Calculated properties

Crystal; System; Theory; Remark; Result
rhombohedral MoS2(0001) with an orthorhombic BaMgF4(010) overlayer; -; r²SCAN+rVV10; -; "work of separation per unit area 0.31 J/m2; shortest interatomic distance across the interface 2.98 angstrom; interfacial dipole energy 0.04 eV"
cubic PbS(110) with a pyrochlore Gd2Ti2O7(110) overlayer; -; r²SCAN+rVV10; -; "work of separation per unit area 0.54 J/m2; shortest interatomic distance across the interface 2.38 angstrom; interfacial dipole energy -1.45 eV"
Mo3Si–c-BN(001) interface; -; r²SCAN with HSE06 band edges; this method failed its lab check; "electron barrier height 3.61 eV; hole barrier height 2.17 eV"
Al substituting for Si at the CoSi2(001)/Si(001) interface with a half monolayer of Co; 0.84×10¹⁴/cm²; r2SCAN meta-GGA; "the contact is strongly strained; an idealized interface; this method failed its lab check"; "E(impurity at interface) − E(impurity in bulk Si) -1.14 eV; interfacial segregation energy relative to bulk CoSi2 -0.26 eV"
Cmcm CaSO4(100) on R-3m BaGeF6(11-20); -; r²SCAN+rVV10 with HSE06 band edges; -; "valence-band offset (CaSO4 minus BaGeF6) 2.12 eV; conduction-band offset (CaSO4 minus BaGeF6) 1.78 eV"
crystalline Au3V on amorphous ZrO2; -; r2SCAN meta-GGA; "a learned potential made the glass; this method failed its lab check"; EWF 4.408 eV
hexagonal close-packed Os(10-10) on orthorhombic Na2PtO2(011); -; r²SCAN+rVV10 with HSE06 band edges; this method failed a lab check: a barrier's change between two metals on one substrate; "electron barrier height 2.37 eV; hole barrier height 0.81 eV"
L12 VRh3(110) on B3 AlSb(110); -; r²SCAN+rVV10 with HSE06 band edges; this method failed a lab check: a barrier's change between two metals on one substrate; "electron barrier height 1.01 eV; hole barrier height 0.55 eV"
face-centered cubic Pd(111) on cubic BaSe(100); -; r²SCAN+rVV10 with HSE06 band edges; this method failed a lab check: a barrier's change between two metals on one substrate; "electron barrier height 1.02 eV; hole barrier height 1.64 eV"
Nb3Au on ZnO(10-10); -; r2SCAN meta-GGA; -; interface energy E_int 0.65 J/m2
GaAs0.1875Sb0.8125/Al0.125Ga0.875Sb on InAs(110); -; HSE06 + spin-orbit coupling; -; "conduction-band offset (Al0.125Ga0.875Sb minus GaAs0.1875Sb0.8125) 0.395 eV; valence-band offset (GaAs0.1875Sb0.8125 minus Al0.125Ga0.875Sb) -0.031 eV; theoretical bandgap of GaAs0.1875Sb0.8125 0.377 eV; theoretical bandgap of Al0.125Ga0.875Sb 0.741 eV"
Pm-3m TiTc(111) on P-3m1 BaMg2As2(0001); -; r²SCAN+rVV10 with HSE06 band edges; this method failed a lab check: a barrier's change between two metals on one substrate; "electron barrier height 0.27 eV; hole barrier height 1.31 eV"